DFT results

We ran r²SCAN on a (110) slab of Co2LiGe [#225] (terminated by Co2LiGe over Co2LiGe) and found that its outer atoms move out from slab middle (Co) is -0.14 Å, its outer atoms move out from slab middle (Ge) is 0.10 Å and its outer atoms move out from slab middle (Li) is 0.71 Å.
We ran r²SCAN on a (100) slab of Ir2Sr [#227] (terminated by a half layer of Ir over Sr) and found that its outer atoms move out from slab middle (Ir) is -0.41 Å.
When a (001) slab of AlSr3N3 [#14] (terminated by Sr over N) is calculated with r²SCAN, the outer atoms move out from slab middle (Sr) is 0.08 Å.
When a (110) slab of Au3Cu [#221] (terminated by a half layer of Au over CuAu) is calculated with r²SCAN, the outer atoms move out from slab middle (Au) is -0.15 Å.
When a (001) slab of CoNb2Si2 [#71] (terminated by Nb over CoSi2) is calculated with r²SCAN, the outer atoms move out from slab middle (Nb) is -0.23 Å.
When a (213) slab of DyPS4 [#142] (terminated by S (out of PS) over 2 S, S, 2 S, 2 Dy, P (out of PS) and P3S3) is calculated with r²SCAN, the outer atoms move out from slab middle (S) is -0.41 Å.
When a (001) slab of ZnMgSrGe2 [#119] (terminated by a half layer of Sr over Ge) is calculated with r²SCAN, the outer atoms move out from slab middle (Sr) is -0.19 Å.
We ran r²SCAN on the (131) surface of Zr2TaC2 [C2/c] (ending in Ta over Zr4C4) and found that its outer atoms move out from slab middle (Ta) is -0.27 Å.
We ran r²SCAN on a (110) slab of Sn5Li2 [#127] (terminated by 2 Sn over Li) and found that its outer atoms move out from slab middle (Sn) is 0.01 Å.
We ran r²SCAN on the (001) surface of FeCuSb [P4/nmm] (ending in Sb over Cu) and found that its outer atoms move out from slab middle (Sb) is 0.13 Å.
When a (101) slab of Ba2GeSb4S10 [#135] (terminated by a half layer of Ba over a half layer of S, a half layer of Ba and SbS) is calculated with r2SCAN+rVV10, the outer atoms move out from slab middle (Ba) is -0.34 Å.
When a (10-10) slab of hP16-WB3 (terminated by WB4 over W2B4) is calculated with r²SCAN, the outer atoms move out from slab middle (W) is -0.09 Å and the outer atoms move out from slab middle (B) is 0.01 Å.
We ran r²SCAN on a (100) slab of ordered W0.875Mo0.125 [#229] (terminated by a half layer of W over W3Mo) and found that its outer atoms move out from slab middle (W) is -0.27 Å.
We ran r²SCAN on a (010) slab of V2SrO6 [#62] (terminated by V2SrO6 over V2SrO6) and found that its outer atoms move out from slab middle (Sr) is -0.05 Å and its outer atoms move out from slab middle (V) is -0.08 Å.
We ran r²SCAN on a (110) slab of In7Pt3 [#229] (terminated by a half layer of In over Pt) and found that its outer atoms move out from slab middle (In) is -0.26 Å.
When a (001) slab of C8H10K4O13 [#5] (terminated by H over KO2) is calculated with r2SCAN+rVV10, the outer atoms move out from slab middle (H) is 0.04 Å.
We ran r²SCAN on a (103) slab of PdBa2O2F2 [#139] (terminated by a half layer of O over F) and found that its outer atoms move out from slab middle (O) is -0.46 Å.
We ran r²SCAN on a (110) slab of MoSc2O6 [#136] (terminated by O over 2 O) and found that its outer atoms move out from slab middle (O) is -0.13 Å.
We ran r²SCAN on a (100) slab of SnCu4Mn [#216] (terminated by a half layer of Mn over 2 Cu) and found that its outer atoms move out from slab middle (Mn) is -0.48 Å.
When a (001) slab of Bi2La6Sb3Se [#12] (terminated by a half layer of Se over La) is calculated with r2SCAN+rVV10, the outer atoms move out from slab middle (Se) is -0.37 Å.
We ran r²SCAN on a (210) slab of β-MnB (terminated by B over Mn) and found that its outer atoms move out from slab middle (B) is -0.04 Å.
We ran r2SCAN+rVV10 on a (100) slab of ZnCaSrAs2 [#36] (terminated by ZnCaSrAs2 over ZnCaSrAs2) and found that its outer atoms move out from slab middle (Sr) is -0.06 Å, its outer atoms move out from slab middle (Ca) is -0.17 Å and its outer atoms move out from slab middle (Zn) is -0.16 Å.
We ran r²SCAN on a (001) slab of MnP-type RuP (terminated by P over Ru) and found that its outer atoms move out from slab middle (P) is -0.06 Å.
We ran r²SCAN on a (100) slab of CuYP2 [#129] (terminated by CuYP2 over CuYP2) and found that its outer atoms move out from slab middle (Y) is -0.15 Å and its outer atoms move out from slab middle (Cu) is -0.18 Å.
When the (100) surface of RhSnS [P21/c] (ending in S over Rh) is calculated with r²SCAN, the outer atoms move out from slab middle (S) is -0.07 Å.
We ran r²SCAN on a (101) slab of ZnGdAsO [#129] (terminated by Gd over ZnO) and found that its outer atoms move out from slab middle (Gd) is -0.24 Å.
When a (100) slab of In4Sr [#12] (terminated by SrIn over In) is calculated with r²SCAN, the outer atoms move out from slab middle (In) is -0.29 Å and the outer atoms move out from slab middle (Sr) is -0.28 Å.
When a (110) slab of LaSr3P3 [#198] (terminated by P over SrLaP2) is calculated with r2SCAN+rVV10, the outer atoms move out from slab middle (P) is -0.24 Å.
When a (30-1) slab of SnY2Se4 [#12] (terminated by 2 Se over Y) is calculated with r2SCAN+rVV10, the outer atoms move out from slab middle (Se) is -0.09 Å.
When a (110) slab of PuB6 [#221] (terminated by a half layer of PuB2 over 2 B) is calculated with r²SCAN, the outer atoms move out from slab middle (B) is -0.07 Å and the outer atoms move out from slab middle (Pu) is -0.36 Å.
We ran r2SCAN+rVV10 on a (401) slab of PtTa2Se7 [#12] (terminated by a half layer of Se over a half layer of Se, Se, a half layer of Se, a half layer of Se and Ta4Pt2) and found that its outer atoms move out from slab middle (Se) is -0.17 Å.
When the (010) surface of MgSnAsP [Cc] (ending in Mg over SnAsP) is calculated with r2SCAN+rVV10, the outer atoms move out from slab middle (Mg) is -0.41 Å.